Computed values

Within HSE06 on r2SCAN geometries, a Ga atom (bonded to 4 O; 3.91 Å from the defect) at an O vacancy (charge 0; the missing O was bonded to 2 In, 1 Ga and 1 Zn; nearest metals Ga at 1.5 Å, Zn at 1.8 Å, In at 2.0 Å, In at 2.5 Å and Zn at 3.3 Å) in amorphous InGaZnO4 generated with a cooling rate of 3 K/ps (remark: such values missed their lab check; a learned potential made the glass) is found to have a quadrupole coupling C_Q of ⁷¹Ga of -21.9 MHz. A Ga atom (bonded to 4 O at 1.82 to 1.93 Å) in amorphous Ga-Zn oxide (Ga:Zn = 2:1) (defect-free, quenched sample 1) was studied in r2SCAN with semicore states (remark: such values missed their lab check; a learned potential made the glass; the sign means little, as η is near 1), where its quadrupole coupling C_Q of ⁷¹Ga equals 24.4 MHz. A Ga atom (bonded to 5 O; 3.12 Å from the defect) at an O vacancy holding one H (charge +1; as H on metal; the missing O was bonded to 3 Ga; nearest metals Ga at 1.8 Å, Ga at 2.0 Å, Ga at 2.0 Å, Zn at 3.2 Å and Ga at 3.4 Å) in amorphous gallium zinc oxide with an atomic Ga:Zn ratio of 5:1 was studied in HSE06 on r2SCAN geometries (remark: such values missed their lab check; a learned potential made the glass; includes a lasting rearrangement of the glass), where its quadrupole coupling C_Q of ⁷¹Ga equals 7.7 MHz. A Ga atom (bonded to 4 O; 2.55 Å from the defect) at an O vacancy (charge +2; the missing O was bonded to 1 In and 3 Ga; nearest metals In at 2.0 Å, Ga at 2.3 Å, Ga at 2.5 Å, Ga at 2.6 Å and Ga at 2.9 Å) in amorphous indium gallium oxide with an atomic In:Ga ratio of 1:1 was studied in LAK on r2SCAN geometries (remark: such values missed their lab check; a learned potential made the glass; the sign means little, as η is near 1), where its quadrupole coupling C_Q of ⁷¹Ga equals -7.9 MHz.